DFT results

Within r²SCAN, H in an interstitial site of the Σ3 (111)[1-10] symmetric tilt boundary of CsCl-type RuAl (solute concentration per unit boundary area: 3.24 nm⁻²) is found to have a nearest-neighbour H–Ru spacing (minimum) of 1.68 Å, a nearest-neighbour H–Al spacing (minimum) of 1.91 Å, a hydrogen solute charge by Bader partitioning of -0.51 e and an additional expansion perpendicular to the boundary plane vs. the clean boundary of 0.07 Å.

H at the (11-21)[1-100] symmetric tilt boundary in hexagonal close-packed Ru (solute in interstitial positions, 4.77 per nm² of boundary area) was studied in r²SCAN (remark: the solute's site lies off the boundary plane), where its nearest-neighbour H–Ru spacing (minimum) equals 1.84 Å, its hydrogen solute charge by Bader partitioning equals -0.22 e and its additional expansion perpendicular to the boundary plane vs. the clean boundary equals 0.07 Å.